First-principles data

Ba2AuTlO4 (barium gold thallium oxide) (P4/mmm, no. 123), on the lattice of Ba2AuInO4
functional: r2SCAN meta-GGA
optical reflectivity at a wavelength of 589 nm: 16.25 %
589 nm refractive index: 2.350
extinction coefficient at 589 nm: 0.035
193 nm refractive index: 1.818
extinction coefficient at 193 nm: 0.994

B5N3As2 (Imm2), on the lattice of B5N3P2
functional: GGA-PBEsol
optical reflectivity at a wavelength of 589 nm: 22.85 %
extinction coefficient at 589 nm: 0.220
193 nm refractive index: 3.267
extinction coefficient at 193 nm: 1.819